formula	theory	minimum interfacial distance [angstrom]	interface dipole barrier [eV]
Pnma PtGe(101) on R-3m Bi2Te3(0001)	r2SCAN+rVV10	2.66	0.472
AlGaAs2(112) [P-4m2] [zincblende (110)] on Si(100) [Fd-3m], lattice match 4	r2SCAN+rVV10	2.32	-0.149